First-principles data

Within hybrid DFT (HSE06), Sr2CuB2O6 [No. 12] is found to have a computed band gap of 4.02 eV.

Ca2SrSbO6 [No. 1] was studied in DFT (r2SCAN), where its formation energy equals -2.46 eV per atom.

C7H9Br4NTi [No. 41] was studied in r2SCAN+rVV10, where its hole mass (along b) equals 6.5 m_e and its hole mass (along c) equals 15 m_e.

FeTi4N2 [No. 63] was studied in DFT (r2SCAN), where its elastic constant (C11) equals 454 GPa, its elastic constant (C12) equals 135 GPa, its elastic constant (C13) equals 108 GPa, its elastic constant (C22) equals 402 GPa, its elastic constant (C23) equals 142 GPa and its elastic constant (C33) equals 397 GPa.

Within r2SCAN shifted to the HSE06 gap, ordered Hf0.5Zr0.5O2 [No. 4] is found to have a refractive index at 589 nm (at 3° from c) of 2.13, a refractive index at 589 nm (along b) of 2.14 and a refractive index at 589 nm (nearly perpendicular to the bc plane) of 2.19.

Within DFT (r2SCAN), MnBAsO [No. 26] is found to have a formation energy of -0.87 eV per atom.

Within DFT (r2SCAN), Sn3Rh5 [No. 55] is found to have a nearest neighbours (Rh–Sn) of 2.61 Å.

CoCdTlCl5 [No. 15] was studied in hybrid DFT (HSE06), where its computed band gap equals 4.05 eV.

Within DFT (r2SCAN), ZnRhTiMg [No. 216] is found to have a permittivity at 633 nm (ε1) of -0.29 and a permittivity at 633 nm (ε2) of 20.

Bi6AgS9 [No. 12] was studied in r2SCAN+rVV10, where its elastic constant (C11) equals 63.1 GPa, its elastic constant (C12) equals 42.1 GPa, its elastic constant (C13) equals 38.7 GPa, its elastic constant (C22) equals 97.3 GPa, its elastic constant (C23) equals 33.5 GPa and its elastic constant (C33) equals 76.9 GPa.

Ga3PtZr2 [No. 69] was studied in DFT (r2SCAN), where its plasma frequency equals 2.70 eV, its rms Fermi velocity equals 3.58 ×10⁵ m/s, its resistivity times mean free path equals 27.0 ×10⁻¹⁶ Ω m², its lowest plasma frequency equals 2.33 eV, its highest plasma frequency equals 3.01 eV and its resistivity times mean free path along best axis equals 22.3 ×10⁻¹⁶ Ω m².

C6H6NO5P [No. 43] was studied in r2SCAN+rVV10, where its electron density of states mass equals 11 m_e, its effective density of conduction states at 300 K equals 8.6e+20 per cm³, its distance to the next conduction band equals 0.00 eV, its hole mass equals 28 m_e, its hole density of states mass equals 21 m_e and its effective density of valence states at 300 K equals 2.4e+21 per cm³.

Sc4SiTe2Se [P2/m] was studied in DFT (r2SCAN), where its permittivity at 633 nm (ε1) equals 5.0 and its permittivity at 633 nm (ε2) equals 12.

NpBa2Na3O6 [No. 12] was studied in r2SCAN+U, where its electrons per atom (filled shells, O 2p) equals 5.0 and its band centre from the valence band top (filled shells, O 2p) equals -2.75 eV.

Ag2Pd3Sb2 [No. 166] was studied in DFT (r2SCAN), where its states at Fermi level with spin-orbit coupling equals 0.21 per eV per atom.

ZnAuHf4 [No. 123] was studied in DFT (r2SCAN), where its computed band gap with spin-orbit coupling equals 0.00 eV.